Simulation summary

With DSH, we obtain for TiLu2O5 (space group P21/m, #11) a calculated widest gap near the Fermi level of 6.492 eV and a calculated gap between filled and empty levels of 6.492 eV.

With N12-SX, we obtain for a two-dimensional crystal of Pt3SeS5 (space group Cm, #8) (2 ML) (remark: doubtful) an electron affinity of 3.90 eV.

With HSE06, we obtain for Mn substituting for V in Ti4VN4 (space group I4/m) (1 in 4) a density of states within about 0.4 eV of the Fermi level of 0.280 states/eV per atom, a spin polarisation near the Fermi level of -20.04 %, a net spin moment of the cell of 4.078 μB and a largest spin moment on one atom of 2.635 μB.

Calculations on the (001) surface of Sc2Ta3C4 (space group C2/m) (6.9 Å film) with PBEsol yield a density of states within about 0.2 eV of the Fermi level of 0.593 states/eV per atom.

With r2SCAN, we obtain for ZnNi2Mn (space group I4/mmm, #139) a density of states within about 0.2 eV of the Fermi level of 0.355 states/eV per atom, a mean Fermi velocity of 6.576 10⁵ m/s, a spin polarisation near the Fermi level of -6.46 % and a largest spin moment on one atom of 3.619 μB.

With r2SCAN+SOC, we obtain for a Cd-for-Au substitution (10-fold site) in SnCu2Au2 (space group I4mm, #107) (1 out of 10) a density of states within about 0.4 eV of the Fermi level of 0.283 states/eV per atom.

With r2SCAN, we obtain for PdRh5Mn6 (space group Cmmm, #65) (remark: without LO-TO splitting) a highest zone-center phonon frequency of 269 cm-1.

With LDA, we obtain for a sheet of Sn2SSe (space group Pmc21) (2 layers) (remark: doubtful) an electron affinity of 3.84 eV.

Calculations on a neutral Se-on-Te antisite in Hf3S2SeTe3 (space group P31m) (27-atom cell, from the pure elements) with LDA (remark: doubtful: it includes the strain energy of another functional's geometry) yield a formation energy of -0.66 eV.

Calculations on an Au-for-Ni substitution (next to 12 Ni) in Ni5Fe2 (space group R-3m, #166) (20% Au doping) with PBEsol yield a lattice constant a of 2.581 Å, a lattice constant c of 43.10 Å, a mean distance from the doped site to its 12 nearest neighbours of 2.653 Å and a change in volume per atom of 11.90 %.

Calculations on Al4Si (space group I4/m) with PET-MAD-S 1.6 (machine-learned potential) yield a formation energy of 0.13 eV/atom.

Calculations on the ZnCu2Zr(110) surface (space group Fm-3m, #225) (6.5 Å thick) with r2SCAN yield a surface energy of 1.83 J/m2.

With HSE06, we obtain for the Cu3NiCo(11-20) surface (space group R3m, #160) (5.0 Å thick) (remark: doubtful: it includes the strain energy of another functional's geometry) a surface energy of 1.60 J/m2.

Calculations on Ru substituting for Fe (site 1 of 2) in Fe3Co7 (space group P-6m2) (11.1% Ru) with r2SCAN yield a lattice constant a of 2.483 Å, a lattice constant c of 20.95 Å, a mean distance from the doped site to its 12 nearest neighbours of 2.551 Å and a change in volume per atom of 0.466 %.

With HSE06, we obtain for a Pb-for-Sn substitution (next to 4 Si) in ordered Sn0.375Ge0.375Si0.25 (space group Pmm2, #25) (1 out of 12) a substitution energy of 0.64 eV.

With r2SCAN, we obtain for Mn2Pt10AsP (space group I4/mmm) a density of states within about 0.4 eV of the Fermi level of 0.429 states/eV per atom, a spin polarisation near the Fermi level of 22.02 %, a shear modulus (Hill average) of 75.96 GPa, a Young's modulus (Hill average) of 204.3 GPa, a highest zone-centre vibration of the computed cell of 303.5 cm⁻¹ and a largest spin moment on one atom of 4.283 μB.

With PBEsol, we obtain for Ga substituting for Al (next to 9 Al and 3 Zn) in Ag3Zn2Al6 (space group R-3m) (1 in 24) a density of states within about 0.4 eV of the Fermi level of 0.334 states/eV per atom.

With PET-OMAD-S (machine-learned potential), we obtain for the GaZnAg(110) surface (space group I4mm, #107) (12.2 Å thick) a surface energy of 0.49 J/m2.

Calculations on C substituting for N (site 4 of 4) in Mg2SnSiN4 (space group P21) (1 in 16) with r2SCAN yield a substitution energy of 3.59 eV.

With PBEsol, we obtain for V substituting for Cd in wurtzite CdSe (space group P63mc) (1 in 18) (remark: doubtful: the moment doesn't fit the electron count, so bands are partly filled on this k-mesh) a net spin moment of the cell of 2.75 μB and a largest spin moment on one atom of 2.215 μB.

Calculations on the NaO(11-20) surface (space group P63/mmc, #194) (5.5 Å thick) with HSE06 yield an ionization energy of 4.10 eV.

Calculations on Ag substituting for Pd (14-fold site) in Pd3B (space group Pnma) (4.17% Ag) with MS1 yield a density of states within about 0.4 eV of the Fermi level of 0.375 states/eV per atom.

Calculations on the NiRb2H4(100) surface (space group I4/mmm, #139) (14.6 Å thick) with GAM yield a surface energy of 0.24 J/m2.

With r2SCAN, we obtain for RuMo (space group C2, #5) a lattice constant a of 8.281 Å, a lattice constant b of 4.811 Å, a lattice constant c of 5.183 Å, a density of 11.17 g/cm³, a mean distance to the nearest neighbour of 2.632 Å and a β of the conventional cell of 121.7 °.